Simulation summary

When hexagonal Mo3VSe8 (space group No. 187) is calculated with PBEsol+U, the largest thickness-shear coupling k² is 0.2 %, the maximum e_31,f is 0.22 C/m2 and the maximum energy harvesting figure of merit is 0.24 GPa.
We ran r2SCAN and PBEsol+U on MnTiVSe2S2 (space group Cm) and found that its largest thickness-shear coupling k² is 3.3 %, its maximum e_31,f is 0.67 C/m2 and its maximum energy harvesting figure of merit is 2.5 GPa.